With PBEsol ΔSCF on r²SCAN geometries, we obtain for a C-on-S substitution in molybdenite (molybdenum(IV) sulfide) (space group P63/mmc) (2H polytype, at the measured lattice, charge -2, atom: Mo with 1 C at 2.02 Å and 5 S at 2.42 Å, 2.0 Å from the defect) (remark: such values missed their lab check, which had only other elements) an EB(Mo 3d) − EB(Mo 3d, perfect crystal) of -1.03 eV.